First-principles data

When SnIn2HgP4 [I-4] is calculated with HSE06 hybrid DFT, the formation energy per atom is -0.18 eV atom⁻¹.
When Al5ZrHfSi [Pmma] is calculated with r2SCAN meta-GGA, the formation energy per atom is -0.41 eV atom⁻¹.